DFT results

- interstitial O near the interface of SiO2 on 4H-SiC(11-20), 7.4 Å into the 4H-SiC from interface 2, bonded to 1 C + 1 Si at charge 0, bonded to 4 Si at charge -2: hybrid DFT (HSE06) (remark: one site in one model; one charge is only metastable; this method missed its lab check) optical transition level for charge -1 → 0 above EV of 4H-SiC 3.21 eV, relaxation energy after the vertical transition from charge -1 to 0 0.31 eV, ΔQ (0/-1) 0.9 amu^½ Å